Computed values

At the HSE03 level, LuOF (R-3m) shows a calculated band-gap energy of 6.7 eV.
At the PBEsol level, SnSi6Ge7 (R3) shows a cell volume per atom of 22 Å³ per atom.
At the HSEsol level, BaZrSi3O9 (P-6c2, #188) (fixed BaTiSi3O9 cell) shows a calculated band-gap energy of 6.5 eV.
According to revPBE, Mo5Ge3 (I4/mcm, #140) (+1.6% biaxial strain parallel to (001)) (remark: doubtful: it includes the strain energy of another functional's geometry) has a strain energy per atom of 6.430 meV/atom.
At the LDA level, a sheet of ordered CdS0.25Se0.25Te0.5 shows a DOS within ~0.2 eV of E_F of 0.202 states/eV per atom.
At the PBE level, PrNi6Ge6 (P6/mmm, #191) shows a lattice parameter a of 5.215 Å and a c-axis lattice parameter of 7.967 Å.
According to PBEsol, SrTi2SnO6 (Fm-3m, #225) has a theoretical density of 5.576 g/cm³, a mean nearest-neighbour distance of 2.111 Å, a lattice parameter a of 7.798 Å and a mean bond length between the Sr site and its 12 nearest neighbours of 2.757 Å.
According to rev-vdW-DF2, InPbTe (R-3m, #166) (external pressure of 3 GPa) has a lattice parameter a of 4.380 Å, a c-axis lattice parameter of 37.71 Å, a theoretical density of 7.150 g/cm³, a mean nearest-neighbour distance of 2.853 Å, a minimum first-shell distance around Te of 2.865 Å and a distance from Te to its farthest first-shell neighbor of 2.865 Å.